Computed values

| crystal | symmetry | case | method | remark | result |
|---|---|---|---|---|---|
| N on O's site in amorphous Ga-Zn oxide (Ga:Zn = 1:1) | - | at an O site originally bonded to Ga at 1.83 Å, Ga at 1.88 Å, Zn at 1.99 Å, Fermi level at the conduction band minimum, against ½N2 and ½O2 | HSE06 (relaxed in HSE06) | a learned potential made the glass; not checked against measurements, and a related check on crystals missed; one site in one model | formation energy (charge +1) 5.73 eV; formation energy (charge 0) 4.32 eV; formation energy (charge -1) 3.13 eV |
| atomic H adlayer on the Si-terminated ZrSi₂(021) surface (c < a < b) | - | A = 0.92 nm² | RPBE//rev-vdW-DF2 | not checked against measurements; at best metastable in rev-vdW-DF2 | mean formation energy per adsorbate (21.8 per nm², against H2(g)) 0.04 eV |
| metathesis reaction MoO₂F₂ + SiH₂Cl₂ → MoO₂ClF + SiH₂ClF in the gas phase | - | - | transition-state theory with Eckart tunneling on PBE0-D3(BJ)//ωB97X-D3(BJ) | not checked against measurements | log10 of the rate constant in cm³ molecule⁻¹ s⁻¹ (100 °C, high-pressure limit) -22.0; log10 of the rate constant in cm³ molecule⁻¹ s⁻¹ (200 °C, high-pressure limit) -20.5; log10 of the rate constant in cm³ molecule⁻¹ s⁻¹ (300 °C, high-pressure limit) -19.5; log10 of the rate constant in cm³ molecule⁻¹ s⁻¹ (400 °C, high-pressure limit) -18.8 |
| ZnGaInO₄ | P2/m, No. 10 | Mn-on-Ga substitution, Ga and Zn ordered in rows, charge 0, spin 2, about Cs symmetry, nucleus: Mn with 5 O at 1.90 to 1.97 Å, part of the defect and with the most spin | hybrid DFT (HSE06) | not checked against measurements | quadrupole coupling eQVzz/h of ⁵⁵Mn 57.7 MHz; field-gradient asymmetry η 0.01 |
| cleavage of adsorbed SiO into coadsorbed O and Si on an Mo(110) surface with a preexisting Si coverage of 16.9 nm⁻² | - | A = 1.12 nm² | harmonic transition-state theory on RPBE//rev-vdW-DF2 | the barrier may be too high, as the path starts above the reactants' lowest state | log10 of the forward rate constant in s⁻¹ (200 °C) 6.1; log10 of the forward rate constant in s⁻¹ (300 °C) 7.3; log10 of the forward rate constant in s⁻¹ (400 °C) 8.1; log10 of the reaction probability per collision from the gas (300 °C) 0.0 |
| CH₃CHCH₂ adsorbate on Rh(211) | - | - | detailed balance with unit sticking on rev-vdW-DF2 | this method missed its lab check on binding energies | log10 of the desorption rate constant in s⁻¹ (200 °C) -0.3; log10 of the desorption rate constant in s⁻¹ (300 °C) 2.7; log10 of the desorption rate constant in s⁻¹ (400 °C) 4.8 |
| a-HfO₂ slab with 6.7 surface OH per nm² | - | pentakis(dimethylamido)tantalum adsorbed, supercell area of 1.19 nm² | rev-vdW-DF2//r²SCAN+rVV10 | not checked against measurements; a lower, reacted state exists; one patch of a glass that a learned potential made | molecular adsorption energy (negative if bound) -1.08 eV |
| one Zr adatom on unsupported graphene with a double vacancy whose 4 dangling bonds are each capped by one H | - | - | RPBE on r²SCAN+rVV10 geometries | not checked against measurements; leaving the opening costs more | barrier to pass through the sheet from where it lands 1.30 eV |